{"formula": "elementary step WOBr3* + * → WBr3* + O* on W(110)", "xc": "r2SCAN+rVV10//rev-vdW-DF2", "remark": "the same calculation in rev-vdW-DF2 missed its lab check; a bond is so stretched that an adsorbate may be little more than its pieces; the barrier may be far too high, as the path may not begin at the reactant's lowest pose; no saddle, as the path falls straight to the products; a reactant or product has no intact minimum; further bonds break past the saddle", "E_max(proposed path) − E(adsorbed reactant) [eV]": 0.39}
{"formula": "reaction Ru(cyclo[CCHCHCHCH])* → Ru* + cyclo[CCHCHCHCH]* on Ru/Si-terminated CsCl-type RuSi(110)", "xc": "RPBE//rev-vdW-DF2", "remark": "no saddle, and the path may rise further", "E_max(proposed path) − E(adsorbed reactant) [eV]": 1.75}
{"formula": "reaction MoHCp2* → MoH(Cp)* + (Cp)* on Si-terminated hexagonal MoSi2(10-11)", "xc": "rev-vdW-DF2", "remark": "this method missed its lab check; the surface itself rearranges; a stray imaginary mode, so a lower structure may lie near; no saddle was found on the path", "E_max(proposed path) − E(adsorbed reactant) [eV]": 0.19}
{"formula": "the reaction Co(tmeda)Cl* → Co(tmeda)* + Cl* on Si-terminated CoSi2(111)", "case": "tmeda: tetramethylethylenediamine", "xc": "r2SCAN+rVV10//rev-vdW-DF2", "remark": "the same calculation in rev-vdW-DF2 missed its lab check; no saddle was found on the path", "E_max(proposed path) − E(adsorbed reactant) [eV]": 0.12}
{"formula": "the reaction AlH(CH3)* → Al(CH3)* + H* on Al-terminated γ-TiAl(110)", "xc": "optB88-vdW//rev-vdW-DF2", "remark": "the same calculation in rev-vdW-DF2 missed its lab check; no saddle, as the path falls straight to the products", "E_max(proposed path) − E(adsorbed reactant) [eV]": 0.07}
{"formula": "reaction Ru(C6H6)(chd)* → Ru(chd)* + C6H6* on Ru(10-15)", "case": "chd: 1,3-cyclohexadiene", "xc": "r2SCAN+rVV10//rev-vdW-DF2", "remark": "the same calculation in rev-vdW-DF2 missed its lab check; no saddle, as the path falls straight to the products", "E_max(proposed path) − E(adsorbed reactant) [eV]": 0.22, "maximum energy along the proposed reaction path, relative to the gas-phase reactant [eV]": -4.47}
{"formula": "*O3 → *O2 + *O on Ir(111) predosed with oxygen to 5.8 atoms nm⁻²", "case": "1.03 nm² cell", "xc": "r2SCAN+rVV10//rev-vdW-DF2", "remark": "the same calculation in rev-vdW-DF2 missed its lab check on clean surfaces' barriers; an adsorbed state may be short-lived; it may split as it lands; no saddle was found on the path", "E_max(proposed path) − E(adsorbed reactant) [eV]": 0.00}
{"formula": "elementary step AlH2Cl* + * → AlH2* + Cl* on Mo(110)", "xc": "RPBE//rev-vdW-DF2", "remark": "no saddle, as the path falls straight to the products", "E_max(proposed path) − E(adsorbed reactant) [eV]": 0.31, "maximum energy along the proposed reaction path, relative to the gas-phase reactant [eV]": -2.26}
{"formula": "AlH(CH3)Cl* → Al(CH3)Cl* + H* on Al/Ir-terminated IrAl(110)", "xc": "rev-vdW-DF2", "remark": "this method missed its lab check; a bond is so stretched that an adsorbate may be little more than its pieces; no saddle was found on the path", "E_max(proposed path) − E(adsorbed reactant) [eV]": 0.21}
{"formula": "elementary step SiH2I* + * → SiH2* + I* on tetragonal WSi2(112) with Si termination", "xc": "rev-vdW-DF2", "remark": "this method missed its lab check; no saddle, as the path falls straight to the products", "E_max(proposed path) − E(adsorbed reactant) [eV]": 0.11}
{"formula": "the reaction CHCOH* → COH* + CH* on Rh(111)", "xc": "optB88-vdW//rev-vdW-DF2", "remark": "the same calculation in rev-vdW-DF2 missed its lab check; no saddle, as the path falls straight to the products", "E_max(proposed path) − E(adsorbed reactant) [eV]": 0.50, "maximum energy along the proposed reaction path, relative to the gas-phase reactant [eV]": -2.88}
{"formula": "reaction Ti(CH3)Cp2* → TiCp2* + CH3* on Si-terminated C54-TiSi2(111)", "xc": "rev-vdW-DF2", "remark": "this method missed its lab check; no saddle, as the path falls straight to the products", "E_max(proposed path) − E(adsorbed reactant) [eV]": 0.35}
{"formula": "the reaction AlCpI2* → AlCpI* + I* on Al/Co-terminated CoAl(110)", "xc": "optB88-vdW//rev-vdW-DF2", "remark": "the same calculation in rev-vdW-DF2 missed its lab check; a bond is so stretched that an adsorbate may be little more than its pieces; close to its periodic image, so may depend on the cell's size; the barrier may be far too high, as the path may not begin at the reactant's lowest pose; no saddle was found on the path", "E_max(proposed path) − E(adsorbed reactant) [eV]": 0.48}
{"formula": "reaction Al(CH3CH(CH2)CH3)2(Cp)* → Al(CH3CH(CH2)CH3)2* + (Cp)* on Al-terminated θ-CuAl2(001)", "xc": "optB88-vdW//rev-vdW-DF2", "remark": "the same calculation in rev-vdW-DF2 missed its lab check; an earlier saddle may be higher; no saddle was found on the path; the top lies below the separated reactants or products", "E_max(proposed path) − E(adsorbed reactant) [eV]": -0.03, "maximum energy along the proposed reaction path, relative to the gas-phase reactant [eV]": -1.44}
{"formula": "Ta(HCl)NCl3* → TaNCl3* + HCl* on the N-terminated ε-TaN(10-11) surface", "xc": "RPBE//rev-vdW-DF2", "remark": "the barrier may be far too high, as the path may not begin at the reactant's lowest pose; no saddle, as the path falls straight to the products; a reactant or product has no intact minimum; further bonds break past the saddle", "E_max(proposed path) − E(adsorbed reactant) [eV]": 0.77}
{"formula": "reaction Ni(acac)2* → Ni(acac)* + acac* on Al/Ni-terminated NiAl(110)", "case": "acac: acetylacetonate", "xc": "rev-vdW-DF2", "remark": "this method missed its lab check; no saddle was found on the path", "E_max(proposed path) − E(adsorbed reactant) [eV]": 0.27, "maximum energy along the proposed reaction path, relative to the gas-phase reactant [eV]": -1.50}
{"formula": "*Ni(CO)4 → *Ni(CO)3 + *CO on NiSi(111) (Ni/Si-terminated, Si precoverage 5.2 nm⁻²)", "case": "1.16 nm² cell", "xc": "RPBE//rev-vdW-DF2", "remark": "the surface itself rearranges; an adsorbed state may be short-lived; the barrier may be far too high, as the top wasn't joined to the reactant; no saddle, as the path falls straight to the products; the reactant is unbound in this method, so this means little; the top lies below the separated reactants or products", "E_max(proposed path) − E(adsorbed reactant) [eV]": -0.79}
{"formula": "the reaction AlBr2Cl* → AlBr2* + Cl* on Al-terminated Al3Ta(110)", "xc": "optB88-vdW//rev-vdW-DF2", "remark": "the same calculation in rev-vdW-DF2 missed its lab check; no saddle was found on the path; the top lies below the separated reactants or products", "E_max(proposed path) − E(adsorbed reactant) [eV]": 0.34, "maximum energy along the proposed reaction path, relative to the gas-phase reactant [eV]": -2.04}
{"formula": "the reaction Al(CH3CH(CH2)CH3)(acac)* → Al(CH3CH(CH2)CH3)* + acac* on Al/Rh-terminated RhAl(110)", "case": "acac: acetylacetonate", "xc": "RPBE//rev-vdW-DF2", "remark": "no saddle was found on the path", "E_max(proposed path) − E(adsorbed reactant) [eV]": 1.27}
{"formula": "the reaction TaCp(CO)4* → TaCp(CO)3* + CO* on Si-terminated TaSi2(10-12)", "xc": "RPBE//rev-vdW-DF2", "remark": "the surface itself rearranges; no saddle, and the path may rise further; the reactant is unbound in this method, so this means little", "E_max(proposed path) − E(adsorbed reactant) [eV]": 0.32}
{"formula": "MoO2(NH2)Cl*-to-MoO2(HCl)(NH)* conversion on Mo/N-terminated beta-Mo2N(001)", "xc": "RPBE//rev-vdW-DF2", "remark": "the program warned about an electronic state; probably too high; no saddle, and the path may rise further", "E_max(proposed path) − E(adsorbed reactant) [eV]": 2.68}
{"formula": "surface reaction SiBrI3(a) → SiI3(a) + Br(a) on the Si termination of TiSi(210) (unit cell axes b < c < a)", "xc": "rev-vdW-DF2", "remark": "this method missed its lab check; an adsorbate has partly split; it probably has a faster way to split; no saddle was found on the path", "E_max(proposed path) − E(adsorbed reactant) [eV]": 0.18}
{"formula": "H-elimination step SiHOCH(CH2N(CH3)2)(CH3)(ad) → SiOCH(CH2N(CH3)2)(CH3)(ad) + H(ad) on the Ni termination of δ-Ni2Si(100) (axis convention b < a < c)", "xc": "RPBE//rev-vdW-DF2", "remark": "no saddle, as the path falls straight to the products", "E_max(proposed path) − E(adsorbed reactant) [eV]": 0.19}
{"formula": "elementary step SiHCH3* + * → SiCH3* + H* on Ni(111)", "xc": "r2SCAN+rVV10//rev-vdW-DF2", "remark": "the same calculation in rev-vdW-DF2 missed its lab check; a stray imaginary mode, so a lower structure may lie near; no saddle was found on the path", "E_max(proposed path) − E(adsorbed reactant) [eV]": 0.00}